First-principles data

| Compound | Space group | Case | Functional | Calculated band gap [eV] |
|---|---|---|---|---|
| V4NbTi | F-43m, cubic | lattice parameters set to TiNbCr4 values | PBEsol+SOC | 0.00 |
| HgNa2SiSe4 | I-42m, tetragonal | - | HSE06 | 1.56 |
| RbK3N4F2 | Cm | at 5 GPa | HSE06 | 0.00 |
| AgMgCsTe2 | I-4m2, tetragonal | - | HSE06 | 2.48 |
| L12 SnPt3 | - | (001) biaxial strain, ε = +2% | GGA-PBEsol | 0.00 |
| Ti3WO8 | Immm | - | HSE06 | 0.00 |
| B2 PdLi | - | +3% equibiaxial strain in (111), other strain components zero | MS-B86bl | 0.00 |
| HfNi2Si2 | I4/mmm | at 5 GPa | r²SCAN+rVV10 | 0.00 |
| LuFrS2 | P6_3/mmc, hexagonal | - | HSE06 | 3.01 |
| PdRb2Cl2FBr | Amm2, orthorhombic | - | HSE06 | 3.10 |
| Na2LaScSeS3 | Pm | +1% biaxial strain in the (010) plane | GGA-PBEsol | 1.84 |
| HfScLaBaO6 | R3, rhombohedral | - | HSE06 | 5.84 |